Task: estimate the r²SCAN result for RbAlO2 [I-42d].
Answer: theoretical band gap Eg 4.75 eV

Task: estimate the PBE result for La2Tl [I4/mmm].
Answer: formation energy -0.26 eV atom⁻¹

Q: What does RPBE give for Pd3Cu/Pd(111) under +1.4% strain?
A: The mean d-band energy is -1.63 eV, the minimum energy change for swapping with a second-layer atom is -0.14 eV and the energy of adsorbed OH above the scaling-relation value is -0.07 eV.

Q: What does VASP (rev-vdW-DF2) give for SiO2 with the LAU topology at 205 K and 2 bar (binary Kr/Ar, y_Kr = 10%)?
A: The selectivity coefficient is 24.0.

Task: estimate the r²SCAN result for Ac2ZnTiO6 [Fm-3m].
Answer: formation energy -3.25 eV atom⁻¹

Task: estimate the r²SCAN result for tetragonal Nb5Ge3.
Answer: theoretical density 8.50 g/cm^3, decomposition energy (negative if stable) 13 meV per atom, cohesive energy (E_coh) 6.02 eV atom⁻¹ and electronic density of states at the Fermi level N(EF) 0.45 per eV per atom
In experiments on it, the density is 8.55 g/cm³ (W5Si3 type, X-ray density).

Q: What does r²SCAN give for TiNbPt8 [P4/m]?
A: The theoretical density is 18.33 g/cm^3, the decomposition energy (negative if stable) is 89 meV per atom, the cohesive energy (E_coh) is 6.26 eV atom⁻¹ and the electronic density of states at the Fermi level N(EF) is 1.18 per eV per atom.

Q: What does r²SCAN+rVV10 give for CsHf3ZrN5 [R3m]?
A: The net magnetic moment μ is 0.00 μB/atom.